First-principles data

monoclinic tantalum molybdenum gallium carbide (Ta4Mo2Ga3C3) in No. 15 by r2SCAN → N_5d(EF) of Ta in states/(eV·Ta atom) 0.48, N_4d(EF) of Mo in states/(eV·Mo atom) 1.01, N_4s(EF) of Ga in states/(eV·Ga atom) 0.040, N_4p(EF) of Ga in states/(eV·Ga atom) 0.14, N_2p(EF) of C in states/(eV·C atom) 0.093
trigonal lithium lutetium antimonide (Li3LuSb2) in No. 164 by r2SCAN → mean net atomic charge of Li from Bader analysis 0.86 e, mean net atomic charge of Lu from Bader analysis 1.71 e, mean net atomic charge of Sb from Bader analysis -2.14 e
orthorhombic KBePO4 (potassium beryllium phosphate) in No. 33 by r2SCAN shifted to the HSE06 gap → threshold energy for direct absorption of 1 per micrometer 8.48 eV, calculated absorption onset relative to the band gap 1.27 eV, threshold energy for direct absorption of 10 per micrometer 9.20 eV, direct absorption coefficient at 589 nm 0.00 per μm, ideal PCE at 0.5 μm absorber thickness (direct transitions only) 0.0 %
orthorhombic HfRhIn intermetallic in No. 63 by r2SCAN → imaginary part of the dielectric constant due to interband transitions at 3 eV 14, imaginary part of the dielectric constant due to interband transitions at 5 eV 11
orthorhombic HfPd6Zn5 intermetallic in No. 65 by r2SCAN → lightness (L*) 78, CIELAB a* -1, CIELAB b* 3, chroma C* 3
monoclinic silver copper rhodium oxide (Ag2CuRhO4) in No. 10 by r2SCAN+U → Cu magnetic moment 0.61 Bohr magnetons, Rh magnetic moment -0.39 Bohr magnetons
Ti5Rh4Ir in P4/mmm by r2SCAN → Ti 3d orbital occupancy per atom 2.8, normalized first moment of the occupied Ti 3d projected density of states about EF -2.64 eV, Rh 4d orbital occupancy per atom 8.3, normalized first moment of the occupied Rh 4d projected density of states about EF -3.41 eV, Ir 5d orbital occupancy per atom 7.9, normalized first moment of the occupied Ir 5d projected density of states about EF -3.85 eV
monoclinic MnRh2Te2Se2 in No. 12 by r2SCAN → elastic tensor component C44 45.1 GPa, elastic tensor component C55 37.1 GPa, elastic tensor component C66 22.2 GPa, elastic tensor component C15 -26.6 GPa, elastic tensor component C25 1.7 GPa, elastic tensor component C35 -14.7 GPa